Relaxed structures from a DFT study of interstitial Cu at the Ga core of the 90° Shockley partial in GaSb (F-43m)

They can include metastable forms and reference structures, such as a clean host or a free molecule. Learned potentials proposed many of the starting structures, and made any amorphous part.

The defect in the dipole's cell (CuGa288Sb288, charge +3), relaxed in r2SCAN:
577
Lattice="21.2393 -21.3152 0.0118 23.7565 21.3152 -0.032 0 0 17.3492" pbc="T T T"
Sb 22.116 -18.201 0.014
Ga 24.594 -17.303 0.018
Sb 16.971 -14.635 0.009
Sb 24.483 -14.646 0.011
Ga 19.478 -13.746 0.012
Ga 26.95 -13.714 0.007
Sb 11.882 -11.102 0.021
Sb 19.44 -11.082 0.007
Sb 26.917 -11.073 0
Ga 21.948 -10.204 0.004
Sb 21.981 -7.541 0.002
Ga 9.292 -6.673 0.02
Ga 24.489 -6.656 -0.002
Ga 31.917 -6.701 0.013
Sb 31.964 -4.051 0.012
Sb 9.189 -4.012 0.029
Sb 24.609 -3.993 -0.004
Ga 4.147 -3.105 0.02
Ga 1.22 0.454 0.033
Sb 22.864 3.106 -0.01
Sb 38.349 3.063 0.003
Sb 15.566 3.289 -0.006
Ga 25.388 4.009 -0.011
Ga 40.845 4.021 -0.011
Ga 18.045 4.087 0.002
Sb 33.1 6.601 0.022
Sb 18.09 6.715 0.004
Sb 25.507 6.667 -0.005
Ga 28.028 7.541 -0.001
Ga 35.629 7.519 -0.007
Ga 20.574 7.579 -0.006
Sb 13.128 10.198 -0.013
Sb 20.587 10.225 0
Sb 28.063 10.204 -0.003
Ga 15.617 11.056 0.025
Ga 23.074 11.113 -0.009
Ga 30.579 11.078 0.012
Sb 30.542 13.746 -0.003
Sb 23.028 13.771 -0.011
Ga 18.058 14.578 -0.016
Ga 25.521 14.656 -0.012
Sb 25.406 17.316 -0.019
Ga 20.403 18.185 -0.018
Sb 3.76 -0.447 0.1
Ga 8.467 0.475 0.095
Ga 33.077 3.909 0.067
Sb 15.585 13.69 0.065
Ga 34.465 -3.259 0.186
Ga 14.898 0.747 0.178
Sb 34.985 -0.68 0.695
Ga 12.478 0.647 1.413
Sb 37.625 -0.657 1.915
Sb 13.239 -3.909 2.032
Ga 13.172 -6.595 2.104
Ga 15.842 -3.03 2.118
Sb 31.103 -0.5 2.115
Sb 16.301 -0.382 2.144
Sb 23.726 -0.443 2.139
Ga 26.279 0.458 2.084
Ga 42.508 0.475 2.138
Sb 26.642 3.104 2.146
Sb 11.873 3.179 2.065
Ga 7.031 4.066 2.136
Ga 14.306 4.147 2.131
Ga 9.417 7.597 2.117
Sb 21.651 17.293 2.149
Ga 24.122 18.195 2.149
Sb 18.385 -18.189 2.178
Ga 20.875 -17.288 2.184
Sb 20.747 -14.635 2.177
Sb 28.186 -14.612 2.16
Ga 15.656 -13.796 2.179
Ga 23.239 -13.752 2.176
Sb 15.651 -11.108 2.171
Sb 23.196 -11.095 2.17
Sb 30.627 -11.092 2.151
Ga 33.128 -10.278 2.163
Ga 10.622 -10.181 2.196
Ga 18.171 -10.207 2.177
Ga 25.686 -10.202 2.172
Sb 33.113 -7.655 2.164
Sb 10.63 -7.486 2.185
Sb 18.21 -7.531 2.179
Sb 25.712 -7.549 2.167
Ga 20.737 -6.657 2.171
Ga 28.208 -6.677 2.159
Sb 5.446 -3.975 2.198
Sb 20.863 -3.99 2.175
Sb 28.302 -4.02 2.158
Ga 38.003 -3.271 2.166
Ga 30.795 -3.157 2.184
Ga 23.39 -3.095 2.16
Ga 7.955 -3.041 2.235
Ga 18.833 0.462 2.151
Sb 4.595 3.106 2.175
Sb 19.165 3.111 2.17
Ga 36.935 3.86 2.166
Ga 21.663 4.003 2.163
Ga 29.213 3.965 2.155
Sb 29.299 6.639 2.16
Sb 36.885 6.568 2.155
Sb 21.774 6.661 2.165
Sb 14.356 6.758 2.173
Ga 31.843 7.498 2.204
Ga 16.855 7.565 2.173
Ga 24.272 7.561 2.163
Sb 16.858 10.198 2.189
Sb 24.311 10.223 2.165
Sb 31.868 10.192 2.179
Ga 19.338 11.089 2.169
Ga 26.815 11.111 2.164
Sb 19.293 13.737 2.168
Sb 26.787 13.777 2.161
Ga 21.769 14.637 2.159
Ga 29.295 14.672 2.169
Sb 23.77 20.856 2.159
Ga 35.589 -6.811 2.274
Ga 5.055 0.458 2.258
Sb 34.29 3.009 2.289
Sb 35.558 -4.181 2.374
Sb 7.639 -0.373 2.437
Ga 33.547 0.445 2.611
Sb 12.698 -0.407 3.896
Ga 12.06 -3.007 4.228
Sb 41.225 -0.462 4.245
Ga 29.869 0.447 4.234
Ga 38.65 0.455 4.197
Sb 24.476 -14.65 4.346
Sb 16.969 -14.648 4.343
Ga 19.478 -13.757 4.344
Ga 26.955 -13.764 4.345
Sb 19.443 -11.094 4.34
Sb 26.903 -11.118 4.338
Ga 29.386 -10.252 4.326
Ga 14.395 -10.172 4.332
Ga 21.951 -10.213 4.339
Sb 21.985 -7.552 4.335
Sb 29.379 -7.62 4.33
Sb 14.414 -7.479 4.31
Ga 31.88 -6.848 4.333
Ga 24.488 -6.658 4.333
Ga 16.951 -6.599 4.337
Sb 31.878 -4.232 4.328
Sb 24.606 -4 4.326
Sb 17.039 -3.917 4.341
Ga 19.614 -3.079 4.334
Ga 27.112 -3.113 4.324
Sb 27.382 -0.458 4.294
Ga 1.238 0.463 4.333
Ga 22.51 0.456 4.33
Sb 15.451 3.124 4.281
Sb 22.877 3.106 4.327
Sb 38.32 3.098 4.319
Sb 8.202 3.231 4.335
Ga 17.942 3.996 4.329
Ga 25.404 4.005 4.317
Ga 40.843 4.008 4.308
Ga 10.668 4.121 4.268
Sb 18.046 6.648 4.34
Sb 10.657 6.745 4.27
Sb 25.523 6.671 4.325
Ga 20.537 7.537 4.33
Ga 35.63 7.502 4.335
Ga 13.135 7.606 4.339
Ga 28.046 7.559 4.323
Sb 13.121 10.227 4.341
Sb 20.568 10.19 4.332
Sb 28.092 10.233 4.327
Ga 23.055 11.093 4.332
Ga 30.614 11.137 4.337
Sb 23.014 13.752 4.329
Sb 30.619 13.827 4.329
Ga 18.057 14.598 4.345
Ga 25.506 14.64 4.327
Sb 25.383 17.299 4.32
Ga 20.41 18.201 4.313
Sb 22.125 -18.198 4.352
Ga 24.603 -17.3 4.356
Sb 11.883 -11.114 4.356
Ga 9.386 -6.515 4.36
Sb 39.216 -4.069 4.359
Sb 9.401 -3.8 4.364
Ga 4.115 -3.12 4.356
Sb 3.743 -0.459 4.363
Sb 19.945 -0.427 4.375
Ga 15.172 0.462 4.369
Sb 30.438 3.061 4.352
Sb 33.094 6.591 4.405
Ga 15.624 11.037 4.366
Sb 15.604 13.663 4.405
Ga 34.288 -3.287 4.54
Ga 33.059 3.896 4.463
Ga 8.774 0.663 4.69
Sb 33.797 -0.694 5.066
Ga 11.059 0.648 5.682
Sb 31.143 -0.673 6.255
Sb 37.663 -0.504 6.429
Ga 42.488 0.46 6.419
Sb 11.834 3.128 6.389
Sb 18.361 -18.201 6.514
Ga 20.86 -17.303 6.52
Sb 20.736 -14.645 6.518
Sb 28.186 -14.611 6.529
Ga 23.233 -13.766 6.52
Ga 15.703 -13.745 6.511
Sb 15.674 -11.074 6.497
Sb 23.186 -11.108 6.513
Sb 30.631 -11.102 6.494
Ga 33.119 -10.251 6.522
Ga 10.625 -10.175 6.523
Ga 18.19 -10.189 6.503
Ga 25.676 -10.222 6.506
Sb 25.694 -7.571 6.505
Sb 33.109 -7.625 6.528
Sb 10.634 -7.478 6.524
Sb 18.222 -7.522 6.492
Ga 20.746 -6.652 6.498
Ga 28.189 -6.72 6.505
Ga 13.166 -6.561 6.492
Sb 28.251 -4.074 6.502
Sb 5.427 -4.003 6.513
Sb 20.872 -3.991 6.49
Sb 13.216 -3.866 6.483
Ga 30.739 -3.274 6.477
Ga 37.961 -3.169 6.507
Ga 7.924 -3.052 6.515
Ga 23.399 -3.098 6.493
Ga 15.809 -3.009 6.54
Sb 23.732 -0.447 6.491
Ga 26.248 0.476 6.478
Sb 4.591 3.117 6.517
Sb 19.136 3.096 6.501
Sb 26.623 3.119 6.496
Ga 14.312 4.017 6.466
Ga 21.646 3.99 6.49
Ga 29.174 4.004 6.49
Ga 37.041 3.989 6.525
Ga 7.04 4.069 6.532
Sb 14.336 6.663 6.487
Sb 21.767 6.653 6.498
Sb 29.286 6.668 6.502
Sb 36.951 6.656 6.502
Ga 16.825 7.53 6.509
Ga 24.271 7.547 6.493
Ga 31.822 7.542 6.54
Ga 9.427 7.578 6.459
Sb 16.847 10.171 6.531
Sb 24.308 10.21 6.497
Sb 31.863 10.223 6.515
Ga 19.332 11.06 6.501
Ga 26.814 11.095 6.496
Sb 19.301 13.707 6.498
Sb 26.779 13.76 6.492
Ga 21.767 14.643 6.495
Ga 29.285 14.649 6.492
Sb 21.655 17.304 6.487
Ga 24.129 18.207 6.489
Sb 23.795 20.871 6.469
Ga 35.596 -6.801 6.578
Sb 35.565 -4.171 6.646
Sb 7.333 -0.434 6.621
Ga 4.854 0.456 6.562
Ga 18.68 0.455 6.561
Sb 34.522 3.062 6.633
Sb 16.079 -0.349 6.707
Ga 35.237 0.49 6.944
Sb 11.065 -0.424 8.192
Ga 38.899 0.437 8.549
Ga 30.133 0.451 8.535
Sb 14.443 -7.515 8.639
Ga 11.712 -3.016 8.554
Sb 27.545 -0.457 8.581
Sb 41.381 -0.466 8.623
Ga 22.524 0.459 8.645
Sb 30.476 3.092 8.631
Ga 10.693 4.084 8.569
Sb 10.654 6.709 8.621
Sb 22.122 -18.202 8.692
Ga 24.602 -17.308 8.698
Sb 16.971 -14.636 8.685
Sb 24.487 -14.65 8.689
Ga 19.478 -13.744 8.686
Ga 26.957 -13.722 8.687
Sb 11.882 -11.098 8.695
Sb 19.438 -11.079 8.68
Sb 26.919 -11.079 8.68
Ga 14.403 -10.195 8.668
Ga 21.947 -10.202 8.678
Ga 29.416 -10.225 8.671
Sb 29.428 -7.576 8.675
Sb 21.978 -7.539 8.675
Ga 24.486 -6.655 8.672
Ga 31.916 -6.702 8.688
Ga 9.306 -6.629 8.693
Ga 16.978 -6.643 8.668
Sb 31.963 -4.052 8.687
Sb 39.205 -4.099 8.652
Sb 9.212 -3.962 8.697
Sb 17.1 -3.979 8.66
Sb 24.606 -3.991 8.668
Ga 4.151 -3.102 8.695
Ga 19.651 -3.106 8.666
Ga 27.118 -3.099 8.663
Sb 20.011 -0.457 8.656
Ga 1.229 0.454 8.71
Sb 8.274 3.106 8.665
Sb 22.865 3.107 8.663
Sb 38.35 3.063 8.678
Sb 15.531 3.236 8.668
Ga 33.076 3.91 8.741
Ga 25.389 4.011 8.662
Ga 40.845 4.02 8.664
Ga 18.009 4.061 8.668
Sb 33.1 6.603 8.696
Sb 18.078 6.694 8.676
Sb 25.51 6.67 8.668
Ga 28.031 7.547 8.673
Ga 35.629 7.522 8.668
Ga 13.138 7.561 8.651
Ga 20.563 7.568 8.667
Sb 13.126 10.187 8.659
Sb 20.582 10.216 8.674
Sb 28.069 10.212 8.671
Ga 15.613 11.05 8.698
Ga 23.07 11.11 8.665
Ga 30.586 11.094 8.686
Sb 15.584 13.685 8.739
Sb 23.028 13.769 8.663
Sb 30.558 13.766 8.67
Ga 18.057 14.575 8.657
Ga 25.522 14.657 8.662
Sb 25.409 17.318 8.657
Ga 20.402 18.184 8.656
Sb 3.773 -0.444 8.78
Ga 8.602 0.429 8.76
Ga 34.463 -3.26 8.86
Ga 14.958 0.675 8.979
Sb 34.983 -0.681 9.37
Ga 12.67 0.65 9.986
Sb 37.622 -0.658 10.589
Sb 13.226 -3.862 10.68
Sb 11.908 3.136 10.693
Sb 28.197 -14.626 10.84
Ga 23.239 -13.751 10.85
Sb 15.65 -11.106 10.844
Sb 23.195 -11.094 10.844
Sb 30.636 -11.125 10.835
Ga 33.127 -10.281 10.832
Ga 25.685 -10.202 10.847
Sb 33.111 -7.657 10.837
Sb 25.711 -7.549 10.841
Ga 20.735 -6.657 10.846
Ga 28.206 -6.676 10.834
Ga 13.172 -6.554 10.77
Sb 20.863 -3.991 10.849
Sb 28.3 -4.019 10.832
Ga 38.001 -3.272 10.84
Ga 23.39 -3.094 10.835
Ga 15.853 -3.041 10.808
Sb 31.099 -0.499 10.788
Sb 23.733 -0.443 10.809
Ga 26.283 0.46 10.755
Ga 42.506 0.474 10.811
Sb 19.165 3.109 10.837
Sb 26.644 3.107 10.819
Ga 36.934 3.86 10.839
Ga 7.049 4.05 10.805
Ga 21.661 4.005 10.834
Ga 29.214 3.968 10.829
Ga 14.311 4.155 10.803
Sb 29.302 6.643 10.834
Sb 36.885 6.569 10.829
Sb 21.776 6.662 10.836
Sb 14.363 6.763 10.841
Ga 9.44 7.553 10.807
Ga 16.861 7.567 10.844
Ga 24.274 7.563 10.836
Sb 24.313 10.225 10.837
Ga 19.339 11.09 10.842
Ga 26.818 11.115 10.837
Sb 19.293 13.738 10.841
Sb 26.791 13.78 10.834
Ga 21.77 14.637 10.833
Ga 29.301 14.678 10.842
Sb 21.651 17.293 10.823
Ga 24.123 18.195 10.822
Sb 23.768 20.855 10.83
Sb 18.385 -18.19 10.853
Ga 20.875 -17.288 10.858
Sb 20.746 -14.634 10.851
Ga 15.655 -13.794 10.853
Ga 10.625 -10.168 10.868
Ga 18.17 -10.205 10.851
Sb 10.635 -7.469 10.856
Sb 18.208 -7.53 10.854
Ga 35.588 -6.813 10.947
Sb 5.456 -3.969 10.871
Ga 30.794 -3.156 10.858
Ga 7.966 -3.03 10.908
Sb 16.415 -0.423 10.885
Ga 5.088 0.456 10.932
Ga 18.908 0.454 10.856
Sb 4.606 3.101 10.857
Ga 31.845 7.504 10.878
Sb 16.86 10.199 10.861
Sb 31.872 10.199 10.852
Sb 35.557 -4.183 11.048
Sb 34.289 3.009 10.963
Sb 7.685 -0.364 11.101
Ga 33.544 0.445 11.284
Sb 12.68 -0.385 12.534
Ga 12.068 -2.983 12.902
Sb 41.223 -0.462 12.918
Ga 29.869 0.448 12.909
Ga 38.648 0.455 12.871
Sb 15.46 3.121 12.949
Ga 10.717 4.019 12.909
Sb 22.125 -18.197 13.025
Ga 24.604 -17.299 13.029
Sb 16.967 -14.648 13.016
Sb 24.476 -14.649 13.02
Ga 19.476 -13.756 13.017
Ga 26.957 -13.766 13.014
Sb 11.883 -11.111 13.027
Sb 19.442 -11.094 13.014
Sb 26.904 -11.119 13.01
Ga 29.39 -10.257 12.996
Ga 14.392 -10.165 13.002
Ga 21.949 -10.213 13.012
Sb 21.984 -7.551 13.009
Sb 29.38 -7.624 13.001
Sb 14.411 -7.469 12.975
Ga 31.879 -6.849 13.006
Ga 24.486 -6.656 13.006
Ga 16.954 -6.609 13.02
Ga 9.388 -6.513 13.034
Sb 31.878 -4.232 13.002
Sb 39.215 -4.069 13.033
Sb 24.607 -3.998 13
Sb 17.046 -3.933 13.026
Sb 9.41 -3.8 13.037
Ga 4.116 -3.122 13.026
Ga 19.621 -3.084 13.014
Ga 27.112 -3.109 12.997
Sb 3.743 -0.461 13.021
Sb 27.381 -0.454 12.969
Ga 15.164 0.45 13.027
Ga 1.238 0.464 12.999
Ga 22.551 0.458 13.016
Sb 22.882 3.109 12.999
Sb 30.438 3.062 13.026
Sb 38.318 3.098 12.992
Sb 8.221 3.223 13.025
Ga 17.948 3.997 12.997
Ga 25.407 4.008 12.99
Ga 40.84 4.008 12.981
Sb 10.686 6.674 12.963
Sb 18.052 6.651 13.012
Sb 25.526 6.673 12.998
Ga 20.542 7.539 13.003
Ga 35.63 7.504 13.008
Ga 13.139 7.612 13.003
Ga 28.048 7.561 12.997
Sb 13.118 10.231 13.012
Sb 20.571 10.192 13.005
Sb 28.094 10.235 13.001
Ga 15.624 11.036 13.038
Ga 23.058 11.095 13.005
Ga 30.616 11.138 13.011
Sb 23.016 13.754 13.002
Sb 30.621 13.828 13.003
Ga 18.056 14.598 13.018
Ga 25.508 14.64 12.999
Sb 25.384 17.299 12.993
Ga 20.409 18.201 12.987
Sb 20.004 -0.436 13.069
Ga 33.059 3.897 13.137
Sb 33.094 6.592 13.078
Sb 15.603 13.662 13.078
Ga 34.287 -3.287 13.214
Ga 8.755 0.662 13.401
Sb 33.796 -0.694 13.739
Ga 11.059 0.578 14.392
Sb 31.144 -0.673 14.93
Sb 13.219 -3.874 15.15
Sb 37.663 -0.504 15.104
Ga 42.487 0.46 15.09
Sb 11.934 3.164 15.134
Ga 14.397 4.106 15.133
Ga 9.436 7.567 15.122
Sb 23.795 20.872 15.137
Sb 18.358 -18.2 15.187
Ga 20.856 -17.302 15.192
Sb 20.734 -14.645 15.191
Sb 28.187 -14.603 15.201
Ga 23.23 -13.764 15.191
Ga 15.702 -13.744 15.184
Sb 15.673 -11.073 15.167
Sb 23.185 -11.106 15.185
Sb 30.634 -11.11 15.161
Ga 10.625 -10.181 15.196
Ga 18.19 -10.195 15.18
Ga 25.675 -10.22 15.176
Ga 33.12 -10.249 15.195
Sb 25.694 -7.569 15.177
Sb 33.108 -7.624 15.202
Sb 10.634 -7.485 15.197
Sb 18.226 -7.53 15.172
Ga 20.749 -6.656 15.175
Ga 28.188 -6.715 15.172
Ga 13.168 -6.57 15.165
Sb 28.251 -4.07 15.173
Sb 5.422 -4.01 15.187
Sb 20.877 -3.995 15.169
Ga 30.739 -3.273 15.151
Ga 37.961 -3.168 15.181
Ga 7.925 -3.077 15.189
Ga 23.404 -3.099 15.17
Ga 15.811 -3.012 15.219
Sb 23.749 -0.449 15.181
Ga 4.824 0.457 15.226
Ga 18.713 0.466 15.225
Ga 26.259 0.477 15.161
Sb 4.592 3.121 15.189
Sb 19.144 3.108 15.174
Sb 26.624 3.12 15.171
Ga 21.654 3.994 15.163
Ga 29.174 4.004 15.165
Ga 37.04 3.99 15.199
Ga 7.039 4.08 15.205
Sb 14.364 6.73 15.159
Sb 21.771 6.656 15.172
Sb 29.286 6.667 15.176
Sb 36.95 6.657 15.175
Ga 24.274 7.548 15.167
Ga 31.822 7.539 15.214
Ga 16.857 7.561 15.181
Sb 16.86 10.195 15.206
Sb 24.308 10.21 15.172
Sb 31.862 10.22 15.189
Ga 19.345 11.074 15.174
Ga 26.814 11.093 15.17
Sb 19.306 13.718 15.172
Sb 26.776 13.757 15.166
Ga 21.772 14.649 15.168
Ga 29.282 14.642 15.165
Sb 21.657 17.308 15.16
Ga 24.13 18.209 15.161
Ga 35.597 -6.8 15.252
Sb 35.565 -4.17 15.32
Sb 7.296 -0.457 15.293
Sb 16.11 -0.346 15.344
Sb 34.521 3.062 15.307
Ga 35.237 0.49 15.617
Cu 12.753 0.953 16.285
Sb 10.878 -0.61 16.976
Ga 38.901 0.438 17.223
Ga 30.137 0.45 17.212
Ga 14.404 -10.203 17.341
Ga 29.413 -10.214 17.33
Sb 29.427 -7.568 17.341
Sb 14.445 -7.524 17.312
Ga 16.978 -6.646 17.344
Sb 39.207 -4.097 17.327
Sb 17.102 -3.98 17.335
Ga 11.721 -3.155 17.265
Ga 19.653 -3.105 17.34
Ga 27.12 -3.1 17.338
Sb 20.003 -0.455 17.336
Sb 27.551 -0.458 17.262
Sb 41.384 -0.464 17.298
Ga 22.52 0.459 17.325
Sb 8.279 3.143 17.341
Sb 30.476 3.091 17.306
Ga 10.706 4.118 17.271
Sb 10.653 6.737 17.3
Ga 13.143 7.574 17.332
